Simulation summary

crystal & space group & functional & net spin moment [Bohr magnetons per atom] \\
\hline
Ti$_2$V$_4$Al$_3$ & C2/m & r2SCAN meta-GGA & 0.00 \\
Cr$_4$P$_3$ & C2/m & r2SCAN meta-GGA & 0.00 \\
C$_{28}$H$_{30}$MnN$_6$O$_8$S$_2$ & P-1 & r2SCAN+rVV10 & 0.07 \\
PuBrCl$_2$ & Cc & r2SCAN+rVV10 & 1.25 \\
CsNiIrF$_6$ & Imma & r2SCAN+U & 0.00 \\
Fe$_2$NiRh & Cmmm & r2SCAN meta-GGA & 1.98 \\
Sr$_3$Pb$_3$Cu$_3$O$_8$Cl & Pm & r2SCAN+U+rVV10 & 0.00 \\
Cr2Rh3Ir4 & C2/m & r2SCAN meta-GGA & 0.00 \\
Ag$_2$FeNpO$_6$ & C2/m & r2SCAN+U & 0.00 \\
Y2Fe & C2/m & r2SCAN meta-GGA & 0.00 \\
Hg2NpBr4 & P-1 & r2SCAN+U & 0.57 \\
LaMo3(BO3)4 & R32 & r2SCAN+U & 0.00 \\
U$_2$Os$_2$Zn & Immm & r2SCAN meta-GGA & 0.53 \\
La$_4$BiSbN & Cmcm & r2SCAN+rVV10 & 0.00 \\
CaPdUSe$_3$ & P2$_1$/m & r2SCAN meta-GGA & 0.39 \\
V6Mn5Co & Immm & r2SCAN meta-GGA & 0.11 \\
La$_2$Rh$_4$Bi$_3$Sb & P-4m2 & r2SCAN meta-GGA & 0.10 \\
NiRuIr3 & P21/m & r2SCAN meta-GGA & 0.28 \\
Mn$_2$Au$_3$Zn & Cmmm & r2SCAN meta-GGA & 0.74 \\
La$_2$ScAgO & P4/mmm & r2SCAN meta-GGA & 0.15 \\
C$_{18}$H$_{34}$CoN$_4$O$_{14}$ & P-1 & r2SCAN+rVV10 & 0.04 \\
NiIr$_2$ & C2/m & r2SCAN meta-GGA & 0.00 \\
TlCe(CO$_3$)$_2$ & C2/c & r2SCAN+U & 0.10 \\
Ni$_3$Cu & P4/mmm & r2SCAN meta-GGA & 0.00 \\
Tl3AcU2Te6 & C2/m & r2SCAN+rVV10 & 0.00 \\
YICl & C2/m & r2SCAN+rVV10 & 0.00 \\
MnInPuCl6 & P-31c & r2SCAN+U+rVV10 & 0.00 \\
CrRh$_2$ & Cmcm & r2SCAN meta-GGA & 0.00 \\
Rb2Ce2TiSe6 & C2/m & r2SCAN+rVV10 & 0.18 \\
Gd$_3$PuB$_{24}$ & P4/mmm & r2SCAN meta-GGA & 0.00 \\
PdAuV$_2$S$_4$ & P-3m1 & r2SCAN meta-GGA & 0.00 \\
Cs$_2$U$_2$SnTe$_6$ & C2/m & r2SCAN+rVV10 & 0.36 \\